Calculated properties

PBEsol predicts that GaAlO3 (R32) has a volume of 9 Å3/atom.

PET-MAD-S 1.6 (machine-learned potential) predicts that ordered ZnSe0.25S0.75 (P-43m) has a volume of 20 Å3/atom.